WC gives HfNb4N5 (space group C2/m) a calculated band gap of 0.00 eV.
HSE gives ordered AuAl0.5Ga0.5Se2 (space group I-4) a calculated smallest direct gap of 0.762 eV and a median energy of the optical transitions of 5.232 eV.